{"formula": "ZnCN₂", "sg": "No. 43", "case": "temperature: 300", "xc": "r²SCAN+rVV10", "four-phonon contribution to the total scattering rate of heat-carrying phonons at 300 K (BTE, r2SCAN) [%]": 18, "cutoff MFP giving half of the total lattice thermal conductivity at 300 K by the BTE with the r2SCAN meta-GGA [nm]": 58.1}